Calculated properties

According to r2SCAN+rVV10, the (101) face of tetragonal Ca5Pt3 [I4/mcm] has a surface energy of 0.9 J/m².
At the r2SCAN+rVV10 level, rhombohedral ZnSnBiAs [R3m] shows a density of 6.56 g/cm³, an energy above competing phases of 154 meV/atom, a cohesive energy of 2.66 eV/atom and a states at Fermi level of 0.26 per eV per atom.
At the DFT-r2SCAN level, monoclinic Ca2Si5N8 [Cc] shows a volume of 12 Å³ per atom.
At the DFT-r2SCAN level, the (021) face of monoclinic Cu8In7GaSe8S8 [C2] shows a surface energy of 0.5 J/m².